BaRhCuSn2 (space group F222, #22) was studied in LDA, where its D(E) averaged from about 0.4 eV below to about 0.4 eV above EF equals 0.682 states/eV per atom. Within r2SCAN, ScFeRuCP (space group Cmc21, #36) is found to have an average Ru nearest-neighbor distance of 1.863 angstrom.